Computed values

monoclinic K2NaCu2Cl6 (potassium sodium copper chloride) in #12 | r2SCAN+U+rVV10 | mean Bader charge on potassium atoms: 0.88 e | mean Bader charge on sodium atoms: 0.88 e | mean Bader charge on copper atoms: 0.75 e | mean Bader charge on chlorine atoms: -0.69 e
BiGe4Te5 in Immm | r2SCAN+rVV10 | mean Bader charge on bismuth atoms: 0.54 e | mean Bader charge on germanium atoms: 0.40 e | mean Bader charge on tellurium atoms: -0.42 e
rhombohedral Nb-Fe-Al compound Nb3Fe8Al in #160 | r²SCAN | mean Bader charge on niobium atoms: 0.88 e | mean Bader charge on iron atoms: -0.45 e | mean Bader charge on aluminum atoms: 0.93 e
In2(TeO3)3 in Pnma | r²SCAN | mean Bader charge on indium atoms: 2.02 e | mean Bader charge on tellurium atoms: 2.41 e | mean Bader charge on oxygen atoms: -1.25 e
orthorhombic Ca-Pd-Ga-Al compound CaPdGa2Al in #44 | r²SCAN | mean Bader charge on calcium atoms: 1.41 e | mean Bader charge on palladium atoms: -1.73 e | mean Bader charge on gallium atoms: -0.52 e | mean Bader charge on aluminum atoms: 1.35 e
monoclinic RhIrGe4 (rhodium iridium germanide) in #15 | r²SCAN | mean Bader charge on rhodium atoms: -0.74 e | mean Bader charge on iridium atoms: -1.03 e | mean Bader charge on germanium atoms: 0.44 e
Nb3Ir2Se10 in P-1 | r2SCAN+rVV10 | mean Bader charge on iridium atoms: 0.14 e | mean Bader charge on niobium atoms: 1.64 e | mean Bader charge on selenium atoms: -0.52 e
Y5RuAg2 in Pbam | r²SCAN | mean Bader charge on yttrium atoms: 1.40 e | mean Bader charge on ruthenium atoms: -2.92 e | mean Bader charge on silver atoms: -2.03 e
YAu2Si in Cmcm | r²SCAN | mean Bader charge on yttrium atoms: 1.81 e | mean Bader charge on gold atoms: -0.95 e | mean Bader charge on silicon atoms: 0.08 e
Sc2HfCo9 in R-3m | r²SCAN | mean Bader charge on scandium atoms: 1.49 e | mean Bader charge on hafnium atoms: 1.63 e | mean Bader charge on cobalt atoms: -0.51 e
orthorhombic Ti-Fe-Rh compound Ti5FeRh6 in #71 | r²SCAN | mean Bader charge on titanium atoms: 1.47 e | mean Bader charge on iron atoms: 0.16 e | mean Bader charge on rhodium atoms: -1.26 e
hexagonal Gd-Cd-Ga compound GdCdGa in #189 | r²SCAN | mean Bader charge on gadolinium atoms: 1.42 e | mean Bader charge on cadmium atoms: -0.37 e | mean Bader charge on gallium atoms: -1.05 e
orthorhombic NbRuP (niobium ruthenium phosphide) in #62 | r²SCAN | mean Bader charge on niobium atoms: 1.31 e | mean Bader charge on ruthenium atoms: -0.40 e | mean Bader charge on phosphorus atoms: -0.90 e
tetragonal Sr-Mg-Ga compound Sr2MgGa2 in #127 | r²SCAN | mean Bader charge on strontium atoms: 1.28 e | mean Bader charge on magnesium atoms: 0.61 e | mean Bader charge on gallium atoms: -1.59 e
hexagonal Sr-Au compound Sr7Au3 in #186 | r²SCAN | mean Bader charge on strontium atoms: 0.97 e | mean Bader charge on gold atoms: -2.25 e
monoclinic Ba2ScTcO6 (barium scandium technetium oxide) in #12 | r²SCAN | mean Bader charge on barium atoms: 1.61 e | mean Bader charge on scandium atoms: 2.01 e | mean Bader charge on technetium atoms: 2.30 e | mean Bader charge on oxygen atoms: -1.25 e
CrRh2Cu in P4/mmm | r²SCAN | mean Bader charge on chromium atoms: 0.88 e | mean Bader charge on rhodium atoms: -0.52 e | mean Bader charge on copper atoms: 0.17 e
Cu3Se2S in Cc | r²SCAN | mean Bader charge on copper atoms: 0.55 e | mean Bader charge on selenium atoms: -0.48 e | mean Bader charge on sulfur atoms: -0.69 e
tetragonal ordered Hf0.75Ti0.25Ir3 in #123 | r²SCAN | mean Bader charge on hafnium atoms: 1.90 e | mean Bader charge on titanium atoms: 1.64 e | mean Bader charge on iridium atoms: -0.61 e
Zr3RuZn2 in P-3m1 | r²SCAN | mean Bader charge on zirconium atoms: 1.32 e | mean Bader charge on ruthenium atoms: -2.00 e | mean Bader charge on zinc atoms: -0.98 e
orthorhombic La-Co-Sn compound La5CoSn2 in #55 | r²SCAN | mean Bader charge on lanthanum atoms: 1.12 e | mean Bader charge on cobalt atoms: -1.80 e | mean Bader charge on tin atoms: -1.89 e
monoclinic AmTa2O7 (americium tantalum oxide) in #12 | r²SCAN | mean Bader charge on americium atoms: 2.43 e | mean Bader charge on tantalum atoms: 3.04 e | mean Bader charge on oxygen atoms: -1.22 e
triclinic Ag-Ga-Al compound Ag4Ga2Al in #2 | r²SCAN | mean Bader charge on silver atoms: -0.26 e | mean Bader charge on gallium atoms: 0.05 e | mean Bader charge on aluminum atoms: 0.95 e
orthorhombic Nb-Co-Ir compound NbCo2Ir in #63 | r²SCAN | mean Bader charge on niobium atoms: 1.38 e | mean Bader charge on cobalt atoms: -0.11 e | mean Bader charge on iridium atoms: -1.16 e